First-principles data

compound, symmetry, system, functional, remark, result
Ni2Si, Pnma, "Mo on Si's site, rich limits set by the pure elements or spontaneous vacancies, ignoring other compounds", RPBE on r2SCAN geometries, not checked against measurements, "solution energy of Mo under Ni-rich conditions, relative to bulk Mo 1.15 eV; solution energy of Mo under Si-rich conditions, relative to bulk Mo 2.69 eV"
shorted metal/ferroelectric/metal capacitor with a tetragonal PbTiO3 (001) film (space group P4mm) between a SrO-ended SrRuO3(001) bottom contact and a Pt(001) top contact, -, "TiO2-ended film 17 cation planes thick, cubic perovskite SrRuO3 and fcc Pt in-plane matched to the film, abrupt single-domain, polarization pointing down", RPBE on r2SCAN+rVV10 geometries, "the same calculation in HSE06 missed its lab check; carriers spilled into the film in r2SCAN+rVV10, so barriers and fields reflect a pinned band edge, not the interface", electron Schottky barrier height with polarization pointing away from the interface 0.57 eV; n-type SBH (polarization into the interface) -0.36 eV; Schottky barrier for holes Φ_Bp (P away from the contact) 1.16 eV; p-type Schottky barrier with polarisation pointing towards the interface 2.08 eV
I loss from SiI3* to give SiI2* and I* on the Si-terminated (210) facet of HfSi (axis convention b < c < a), -, -, r2SCAN+rVV10//rev-vdW-DF2, not checked against measurements; an adsorbate has partly split, "energy change of the surface reaction, each species adsorbed on its own -0.51 eV"
"hydroxylated monoclinic HfO2(-111), with 2.3 terminal OH and 2.3 bridging OH per nm²", -, "band of the bend of OH bonded to two Hf (the lower in wavenumber of 2 such; 2 modes per cell) at the reacting site before the step O-H* + MoOCl4 → O-MoOCl3* + HCl, 1.3 nm² cell", rev-vdW-DF2, "not checked against measurements; other bonds also changed, which the equation doesn't show", out-of-plane IR intensity per cell 49 km/mol
zincblende InAs, -, "interstitial boron (B_i), q = +1, n_def = 1 × 10²⁰ cm⁻³, no scattering by free carriers", HSE06 (partly with r2SCAN force constants) + T-matrix and Boltzmann transport, "the same calculation in r2SCAN missed its lab check on dopants that give free carriers; the defect's scattering is probably a little low; from a small supercell, whose images affect the defect strongly", "k_L (T = 300 K, boundary scattering length 20 nm) 2.60 W/(m K); k_L (T = 300 K, boundary scattering length 100 nm) 4.57 W/(m K); k_L (T = 300 K, boundary scattering length 1000 nm) 7.49 W/(m K)"
OH-terminated α-cristobalite SiO2(101) with 4.9 OH nm⁻² as single silanols, -, "reaction Zr-O-H* + SiMe3(NMe2) → Zr-O-SiMe3* + HNMe2 (next cycle's ligand exchange; following O-H* + ZrCl4 → O-ZrCl3* + HCl and then O-ZrCl3* + H2O → O-ZrCl2(OH)* + HCl and then O-ZrCl2(OH)* + H2O → O-ZrCl(OH)2* + HCl and then O-ZrCl(OH)2* + H2O → O-Zr(OH)3* + HCl; the grafted Zr is bonded to one O and one OH of the surface), 1.63 nm² supercell", r2SCAN+rVV10, this method missed its lab check on barriers; the barrier may be largely the molecule's release from another site, "ΔE‡ relative to the adsorbed reactants 0.57 eV; transition state energy E_TS referenced to the non-interacting reactants -0.41 eV; reverse activation energy relative to the adsorbed products 0.97 eV; overall barrier E_b (biggest climb from any state to a downstream state, up to and including desorption) 0.57 eV"
"initially bare 4H-SiC(11-20), after adsorbing 3.7 H per nm²", -, "removal of one surface atom as SiH(g), 1.07 nm² cell", RPBE//r2SCAN+rVV10, not checked against measurements; an upper bound, "E_removal (easiest site found, any ligands from the surface) 8.15 eV"
clean Si(001)-2×1, -, "band of the symmetric Si-Cl stretch of Cl bonded to Si (mixed with the motion of the slab's own bonds; Si-Si stretch of Si bonded to three Cl and Si; the lower in wavenumber of 2 such; one mode per cell) at the reacting site after the step SiHCl3(g) → SiCl3* + H* (at the two atoms of one dimer (bare Si and bare Si)), 2.4 nm² cell", DFT-PBEsol, "not checked against measurements; the product may have lower forms; less sure, as it couples to atoms that were held", out-of-plane IR intensity per cell 3.9 km/mol
the reaction RhCl(CO)2* → RhCl(CO)* + CO* on Si-terminated MnP-type RhSi(011) (axes b < a < c) precovered with 7.6 Cl per nm², -, 1.58 nm² cell, RPBE//rev-vdW-DF2, "the layer rearranges into a higher form than its reference, and a lower one may exist; any barrier to entering the layer is left out", E_TS relative to the gas-phase reactant 1.03 eV
Si36O75H6 model of amorphous SiO2 with a 1:6 OH-to-Si ratio, -, "reaction Si-OH + HBr → Si-Br + H2O of one molecule with one Si-OH bond, at one 1.62 Å bond picked for a low transition state, with the attacked Si bonded to 4 O, and the leaving O to 1 H and 1 Si at an angle of 124° to the bond, in the product", r2SCAN+rVV10, the glass is a bond-switching model, Bader charge on the attacked Si atom 3.14 e; net atomic charge of the molecule's Br from Bader analysis -0.69 e
adsorbate-free Mo(110), -, "band of the symmetric Mo-N stretch of NH2 bonded to two Mo (one mode per cell) at the reacting site after the step NH3 → NH2* + H* (NH3 dissociates at a bond to H), cell area 1.1 nm²", DFT-PBEsol, not checked against measurements; the product may have lower forms, out-of-plane IR intensity per cell 0.6 km/mol
"hexafluoroacetylacetone (enol) adsorbed on GaN(0001), with NH2 on three in four of the top Ga atoms and NH3 on the rest", -, "coverage 0.95 per nm², intact", RPBE-D3//r2SCAN+rVV10, "not checked against measurements; the slab has an unscreened polarization field; at best metastable, as a reacted form is lower in r2SCAN+rVV10", "electronic adsorption energy ΔE_ads, exothermic negative -0.49 eV"
uncovered monoclinic WO3(001), -, "reaction H2 → H* + H* (dissociative adsorption), 1.08 nm² surface cell", rev-vdW-DF2//r2SCAN+rVV10, r2SCAN+rVV10 missed its lab check on barriers, activation energy with respect to the adsorbed reactant 1.02 eV; relative energy of the transition state (zero = separated reactants) 0.89 eV; reverse activation energy -0.01 eV; max(E_j − E_i) over all states i and later states j of the reaction path 1.02 eV
"hydroxylated monoclinic ZrO2(001), with 7.5 bridging OH per nm²", -, "surface Zr atom (bonded to 6 O, and to N of the adsorbate; 1.0 Å below the adsorbate-free surface's top heavy atom) beside the adsorbed product of the step O-H* + O-Hf(C5H5)(NMe2)2* → (O)2Hf(C5H5)(NMe2)* + HNMe2 (earlier: HfCp(NMe2)3 binds at O-H and loses NMe2 as HNMe2), coverage 0.93 per nm²", r2SCAN ΔSCF on r2SCAN+rVV10 geometries, "its lab check passed, but had no case like this; its calibration, in a metal, may not carry over; the product may have lower forms; less sure for a transition metal in a compound", "Zr 3d5/2 binding energy (referenced to the vacuum level of the adsorbate-free surface, calibrated to one measured line) 186.52 eV"
gas-phase dissociative ionization e⁻ + W(CO)4(NMe3) → W(CO)4 + NMe3⁺ + 2 e⁻, -, -, PBE0-D3(BJ)//ωB97X-D3(BJ), not checked against measurements, thermodynamic threshold energy at 0 K 9.29 eV
the aqueous cleavage of the Si-Si bond of SiH(OSiH3)2-SiH3 (a cluster model of silicon's native oxide) by OH⁻ with N(CH3)4⁺, -, "3 further explicit waters, etchant at 1 mol/L, its parts already together, associative path", ωB97M-V/SMD//B3LYP-D4, this method missed its lab check, electronic energy of the product complex relative to the isolated reactants -206.1 kJ mol⁻¹
WO2Cl2 adsorbed on Si-terminated tetragonal WSi2(112) precovered with 14.5 Si per nm², -, 1.24 nm² cell, r2SCAN+rVV10//rev-vdW-DF2, the same calculation in rev-vdW-DF2 missed its lab check on clean surfaces; the surface itself rearranges; it may split as it lands; the search may have missed a lower arrangement of the layer, "E_ads − E_ads(clean surface), positive if weaker 0.84 eV"
a-InGaZnO (In:Ga:Zn = 2:1:3), -, "Zn atom (bonded to 4 O; 3.19 Å from the defect) at interstitial H (charge +1; as a hydroxyl; nearest metals Zn at 2.2 Å, Zn at 2.4 Å, Zn at 2.4 Å, Zn at 2.5 Å and Zn at 3.2 Å)", LAK on r2SCAN geometries, such values missed their lab check; a learned potential made the glass; includes a lasting rearrangement of the glass, electric quadrupole interaction constant C_Q(⁶⁷Zn) -14.5 MHz
α-Ga2O3 (R-3c) with Sb on 3.12% of the Ga sites (1.3×10²¹ cm⁻³), -, "periodic array of neutral dopants, at the undoped r2SCAN lattice, no spin-orbit coupling", DFT-r2SCAN, not checked against measurements; one dopant per cell can't show mixed charge states, no. of free carriers per dopant (host conduction or valence band) 0.00
amorphous Ta2O5 with 4.7 OH per nm², -, "C atom (in C12H29N3Ta; bonded to 2 H, N and C; one of 4 alike) of the adsorbed product of the step O-H* + Ta(NtBu)(NEt2)3 → O-Ta(NtBu)(NEt2)2* + HNEt2, coverage 0.79 per nm²", PBEsol ΔSCF on r2SCAN+rVV10 geometries, "not checked against measurements; one small patch, and a learned potential made the glass; the surface is metastable, as it has a lower form; the product may have lower forms", "core-level C 1s binding-energy shift (relative to C bonded to 2 H, N and C in gaseous Ta(NtBu)(NEt2)3, a mean over 6 such atoms) -1.36 eV"
amorphous oxide of Ga and Zn in the atomic ratio 5:1, -, "Ga atom (with a share of the trapped electrons; neighbours O at 1.86, 1.93 and 1.94 Å; nearest metal Ga at 2.51 Å; 2.6 Å from the defect) at interstitial H (charge -1; as a hydroxyl; nearest metals Zn at 2.5 Å, Ga at 2.5 Å, Ga at 2.5 Å, Ga at 2.6 Å and Ga at 2.8 Å)", DFT-r2SCAN, "not checked against measurements; a learned potential made the glass; metals trap two of the electrons; includes a lasting rearrangement of the glass; without the cell's charged background, about 0.2 eV higher per unit of positive charge; with the core hole its sign may differ", "initial-state ΔBE(Ga 1s) vs. the Ga mean in the defect-free film 0.24 eV; ΔE_B(Ga 1s, initial state) with respect to the same site in the defect-free cell 0.23 eV"
Ti substituting for Ru at the coincidence interface of RuAl(110) with Si-terminated 3C-SiC(111), -, "one solute atom per 1.64 nm², matched at 13:20 surface cells, rotated by 16.1°, SiC strained by 0.8% and -1.3%", DFT-r2SCAN, "not checked against measurements; an idealized interface, with no sites tried inside the SiC; the host has moments that may be an artifact; includes a transfer of charge that parted faces wouldn't have", surface segregation energy from a substitutional site in bulk RuAl to the SiC fracture surface (negative if favorable) 0.41 eV
amorphous In-Ga-Zn oxide (In:Ga:Zn = 10:1:1), -, "O atom (neighbours In at 2.06 Å (which has 5 O), In at 2.11 Å (5 O), In at 2.15 Å (5 O)), defect-free, quenched sample 5", LAK ΔSCF on r2SCAN geometries, not checked against measurements; a learned potential made the glass, ΔE_B(O 1s) with respect to the pristine-film O average -0.54 eV
a-InGaZnO (In:Ga:Zn = 4:1:1), -, "In atom (with a share of the trapped electrons; neighbours O at 2.10, 2.14 and 2.41 Å; nearest metal Zn at 2.80 Å; 1.52 Å from the defect) at an O vacancy (charge 0; the missing O was bonded to 3 In and 2 Zn; nearest metals In at 1.5 Å, In at 2.3 Å, In at 2.4 Å, Zn at 2.4 Å and Zn at 2.5 Å)", DFT-r2SCAN, a learned potential made the glass, defect-induced increase in the s-electron population of the atom's sphere 0.24